Calculated properties

Task: estimate the r²SCAN on HSE06 geometries result for a scandium-on-hafnium substitution adjacent to an interstitial copper atom (Sc_Hf–Cu_i) in baddeleyite-type hafnium oxide (charge +1, spin 1/2, about C1 symmetry, nucleus: Sc with 7 O at 2.05 to 2.33 Å and 1 Cu at 2.51 Å, part of the defect, 2.51 Å from the atom with the most spin).
Answer: Voronoi spin population of the atom -0.005 electrons

Q: What does r²SCAN on HSE06 geometries give for a platinum-on-silicon substitution (Pt_Si) in 3C-silicon carbide (3C polytype, charge -1, spin 3/2, about Td symmetry, nucleus: C with 4 Si at 1.87 to 1.90 Å, 4.77 Å from the atom with the most spin, mean of 12 alike)?
A: The Voronoi spin population of the atom is 0.026 electrons.